Computed values

ScAu3Al2 in P63/mmc
functional: DFT-r2SCAN
mean Bader effective charge Q_B of Sc: 1.68 e
mean Bader effective charge Q_B of Au: -1.71 e
mean Bader effective charge Q_B of Al: 1.73 e

Na3CaIn3Cl8 in R-3m
functional: r2SCAN+rVV10
mean Bader effective charge Q_B of Na: 0.88 e
mean Bader effective charge Q_B of Ca: 1.58 e
mean Bader effective charge Q_B of In: 0.78 e
mean Bader effective charge Q_B of Cl: -0.82 e

SrLaFeTiO6 in F-43m
functional: r2SCAN+U
mean Bader effective charge Q_B of Sr: 1.63 e
mean Bader effective charge Q_B of La: 2.19 e
mean Bader effective charge Q_B of Fe: 1.94 e
mean Bader effective charge Q_B of Ti: 2.36 e
mean Bader effective charge Q_B of O: -1.35 e

C12H9Cl4NO in P-1
functional: r2SCAN+rVV10
mean Bader effective charge Q_B of C: 0.12 e
mean Bader effective charge Q_B of H: 0.22 e
mean Bader effective charge Q_B of O: -1.23 e
mean Bader effective charge Q_B of N: -1.22 e
mean Bader effective charge Q_B of Cl: -0.23 e

Ca2Pt3Sn5 in Pnma
functional: DFT-r2SCAN
mean Bader effective charge Q_B of Ca: 1.39 e
mean Bader effective charge Q_B of Pt: -1.46 e
mean Bader effective charge Q_B of Sn: 0.32 e

AgTaSe3 in Cmcm
functional: DFT-r2SCAN
mean Bader effective charge Q_B of Ag: 0.36 e
mean Bader effective charge Q_B of Ta: 1.83 e
mean Bader effective charge Q_B of Se: -0.73 e

Y3Rh4B4C3 in I4/mmm
functional: DFT-r2SCAN
mean Bader effective charge Q_B of Y: 1.91 e
mean Bader effective charge Q_B of Rh: -0.47 e
mean Bader effective charge Q_B of B: 0.77 e
mean Bader effective charge Q_B of C: -2.31 e

K2Sn(NH2)6 in R-3
functional: DFT-r2SCAN
mean Bader effective charge Q_B of K: 0.84 e
mean Bader effective charge Q_B of Sn: 2.27 e
mean Bader effective charge Q_B of N: -1.30 e
mean Bader effective charge Q_B of H: 0.32 e

La2Mn2O3Se2 in I4/mmm
functional: DFT-r2SCAN
mean Bader effective charge Q_B of La: 2.06 e
mean Bader effective charge Q_B of Mn: 1.27 e
mean Bader effective charge Q_B of O: -1.36 e
mean Bader effective charge Q_B of Se: -1.28 e

La5Rh2Ga in I4/mcm
functional: DFT-r2SCAN
mean Bader effective charge Q_B of La: 1.05 e
mean Bader effective charge Q_B of Rh: -1.73 e
mean Bader effective charge Q_B of Ga: -1.80 e

Ba3ZnIrO6 in C2/c
functional: DFT-r2SCAN
mean Bader effective charge Q_B of Ba: 1.54 e
mean Bader effective charge Q_B of Zn: 1.24 e
mean Bader effective charge Q_B of Ir: 1.62 e
mean Bader effective charge Q_B of O: -1.25 e

Ti5NbC4 in C2/m
functional: DFT-r2SCAN
mean Bader effective charge Q_B of Ti: 1.28 e
mean Bader effective charge Q_B of Nb: 1.79 e
mean Bader effective charge Q_B of C: -2.05 e